Computed values

formula & space group & theory & result \\
\hline
Y₄PtGe₈ & No. 25 & r2SCAN & orbital-resolved DOS at E_F for Y 4d (eV⁻¹ per Y atom) 0.40; orbital-resolved DOS at E_F for Pt 5d (eV⁻¹ per Pt atom) 0.22; orbital-resolved DOS at E_F for Ge 4s (eV⁻¹ per Ge atom) 0.024; orbital-resolved DOS at E_F for Ge 4p (eV⁻¹ per Ge atom) 0.26 \\
Sr3Pt2P3 & Cmcm & r2SCAN & orbital-resolved DOS at E_F for Sr 4d (eV⁻¹ per Sr atom) 0.17; orbital-resolved DOS at E_F for Pt 5d (eV⁻¹ per Pt atom) 0.30; orbital-resolved DOS at E_F for P 3p (eV⁻¹ per P atom) 0.33 \\
Ti4MoNi3 & Pmmm & r2SCAN & orbital-resolved DOS at E_F for Ti 3d (eV⁻¹ per Ti atom) 1.05; orbital-resolved DOS at E_F for Mo 4d (eV⁻¹ per Mo atom) 0.30; orbital-resolved DOS at E_F for Ni 3d (eV⁻¹ per Ni atom) 0.65 \\
Sr₆In₂N & No. 225 & r2SCAN & orbital-resolved DOS at E_F for Sr 4d (eV⁻¹ per Sr atom) 0.36; orbital-resolved DOS at E_F for In 5s (eV⁻¹ per In atom) 0.017; orbital-resolved DOS at E_F for In 5p (eV⁻¹ per In atom) 1.23; orbital-resolved DOS at E_F for N 2p (eV⁻¹ per N atom) 0.021 \\
Ba₃YB₂₄ & No. 123 & r2SCAN & orbital-resolved DOS at E_F for Ba 5d (eV⁻¹ per Ba atom) 0.097; orbital-resolved DOS at E_F for Y 4d (eV⁻¹ per Y atom) 0.35; orbital-resolved DOS at E_F for B 2p (eV⁻¹ per B atom) 0.027 \\
La2Zn3Si6 & Cmcm & r2SCAN & orbital-resolved DOS at E_F for La 5d (eV⁻¹ per La atom) 0.46; orbital-resolved DOS at E_F for La 4f (eV⁻¹ per La atom) 0.072; orbital-resolved DOS at E_F for Zn 3d (eV⁻¹ per Zn atom) 0.011; orbital-resolved DOS at E_F for Si 3p (eV⁻¹ per Si atom) 0.20 \\
Pd₅Pt₂Cu₄ & No. 12 & r2SCAN & orbital-resolved DOS at E_F for Pd 4d (eV⁻¹ per Pd atom) 1.06; orbital-resolved DOS at E_F for Pt 5d (eV⁻¹ per Pt atom) 1.30; orbital-resolved DOS at E_F for Cu 3d (eV⁻¹ per Cu atom) 0.35 \\
Ba3Ga2 & P63/m & r2SCAN & orbital-resolved DOS at E_F for Ba 5d (eV⁻¹ per Ba atom) 0.48; orbital-resolved DOS at E_F for Ga 4s (eV⁻¹ per Ga atom) 0.034; orbital-resolved DOS at E_F for Ga 4p (eV⁻¹ per Ga atom) 0.66 \\